{"formula": "single W adatom on N-covered Rh(111) (θ_N = 0.25 ML)", "xc": "PBEsol", "remark": "the added element's arrangement is assumed", "distance to the nearest N atom (at the easiest hop's saddle) [Å]": 1.83, "height above the clean surface's outermost atom (at the easiest hop's saddle) [Å]": 0.65, "Bader charge (at the easiest hop's saddle) [e]": 1.12, "magnitude of its Hirshfeld spin moment (at the easiest hop's saddle) [μB]": 0.00}